Simulation summary

* Ru (ruthenium) (space group P6$_{3}$/mmc, #194), cleavage fracture on a (0001) plane decorated with Ni_Ru substitutional defects, Γ_Ni = 3.95 nm⁻² (1 per 4 primitive 2D cells), cell charge q = 0, cleaved between atomic planes spaced by 2.13 Å: RPBE on rescaled r2SCAN geometries (remark: the same calculation in r2SCAN missed its lab check) change in relaxed work of separation per Ni atom (bulk-to-surface segregation energy, negative if embrittling) -0.54 eV, change in relaxed work of separation ΔW$_{sep}$/W$_{sep}$,0 relative to the pure crystal -6.9 %